First-principles data

With r2SCAN+rVV10, we obtain for In$_{2}$Ge$_{2}$TeSe (R3m) a net magnetization of 0.00 μB per atom.
Calculations on HfCo$_{2}$ (P6$_{3}$/mmc) with r²SCAN yield a net magnetization of 0.76 μB per atom.
Calculations on ReOsB$_{3}$ (P6$_{3}$mc) with r²SCAN yield a net magnetization of 0.00 μB per atom.
Calculations on Na$_{2}$HfO$_{3}$ (C2/m) with r²SCAN yield a net magnetization of 0.00 μB per atom.
Calculations on Ho$_{2}$ZrRe$_{2}$Si$_{3}$ (Cmcm) with r²SCAN (remark: 4f moments left out) yield a net magnetization of 0.00 μB per atom.
Calculations on LaNi$_{2}$H$_{6}$ (P6/mmm) with r²SCAN yield a net magnetization of 0.00 μB per atom.
Calculations on FeNi$_{5}$Ge$_{3}$ (P6$_{3}$/mcm) with r²SCAN yield a net magnetization of 0.31 μB per atom.
Calculations on LaBr$_{2}$Cl (P2$_{1}$/m) with r2SCAN+rVV10 yield a net magnetization of 0.00 μB per atom.
Calculations on Zr$_{12}$Au$_{4}$C$_{9}$Bi$_{6}$ (P$\bar{3}$1m) with r²SCAN yield a net magnetization of 0.00 μB per atom.
Calculations on Zr6Cu3P8 (Pm) with r²SCAN yield a net magnetization of 0.00 μB per atom.
Calculations on C14 Laves phase MgZn$_{2}$ with r²SCAN yield a net magnetization of 0.00 μB per atom.
With r²SCAN, we obtain for Mn$_{2}$ZnAl (P4/mmm) a net magnetization of 0.00 μB per atom.